{"formula": "tetragonal Pt4Ni4V", "sg": "I4/mmm", "xc": "r²SCAN", "principal EFG component Vzz at the Pt site [×10²¹ V/m²]": 9.76, "asymmetry parameter of the electric field gradient at Pt": 0.32}
{"formula": "monoclinic Na3Au(S2O3)2·2H2O", "sg": "P2_1/c", "xc": "r²SCAN", "principal EFG component Vzz at the Au site [×10²¹ V/m²]": -55.5, "asymmetry parameter of the electric field gradient at Au": 0.18, "Au NQCC (absolute value) [MHz]": 734, "max. NQR freq. (Au) [MHz]": 369}